Calculated properties

| formula | space group | case | method | remark | ⁶⁹Ga isotropic hyperfine coupling [MHz] | Ga-69 dipolar hyperfine constant A_dip (A∥ = A_iso + 2A_dip) [MHz] |
|---|---|---|---|---|---|---|
| wurtzite gallium nitride | P6_3mc, No. 186 | substitutional technetium impurity at the gallium site, charge +2, spin 1, about C3v symmetry, nucleus: Ga with 4 N at 1.94 to 1.95 Å, 5.24 Å from the atom with the most spin | DFT-HSE06 | the isotropic part lacks core polarization | -1.08 | 0.14 |